First-principles data

Within B3LYP-D4/C-PCM, the transition state in the aqueous oxidation of the Ge-H bond of GeH3-H by ClO⁻ (3 further explicit waters, etchant at 1 mol/L, one-step oxidation; at this point: Ge-O forms, H-O forms, Ge-H breaks and O-Cl breaks) is found to have a Ge–H(leaving group) distance of 1.656 Å, a magnitude of the unstable-mode frequency of 656 cm^-1, an internuclear distance of the nascent Ge–O bond of 2.868 Å and an angle between the forming bond and the leaving-group bond of 12 °.
Within LAK on r2SCAN geometries, a Ga atom (bonded to 4 O; 2.71 Å from the defect) at interstitial H (charge -1; as H on metal; nearest metals Zn at 1.7 Å, Zn at 1.7 Å, Zn at 2.6 Å, Ga at 2.7 Å and Zn at 2.7 Å) in amorphous Ga-Zn mixed oxide with a molar Ga-to-Zn ratio of 1:2 (remark: such values missed their lab check; a learned potential made the glass; usually not the lowest form at this charge) is found to have a quadrupole interaction constant C_Q of the ⁷¹Ga nucleus of 16.6 MHz.